DFT results

SrC₆F in P-6m2 by phonons alone in PBEsol, at 300 K → electronic mean free path ℓ at T = 300 K 21.6 nm
Ti₄C₃N in R-3m by phonons alone in r²SCAN, at 300 K → electronic mean free path ℓ at T = 300 K 13.2 nm, phonon-limited electrical resistivity at 300 K 13.83 μΩ cm
MgHfAgB₃ in P-3m1 by phonons alone in PBEsol, at 300 K → electronic mean free path ℓ at T = 300 K 24.3 nm
HfTaN in P4/nmm by the Boltzmann equation for a metal (on r²SCAN's electron-phonon coupling, with PBEsol's spin-orbit correction) → electronic mean free path ℓ at T = 300 K 5.1 nm, phonon-limited electrical resistivity at 300 K 29.37 μΩ cm, 300 K resistivity of 8-nm-wide square nanowires from r2SCAN, corrected for spin-orbit interaction where applicable 44.1 μΩ cm, Drude relaxation time at 300 K (r2SCAN, with any spin-orbit correction) 7.2 fs, resistivity anisotropy ρ_max/ρ_min (r2SCAN, with any spin-orbit correction) 1.27, ρph(300 K) along the best-conducting direction (r2SCAN, SOC-corrected where applicable) 27.28 μΩ cm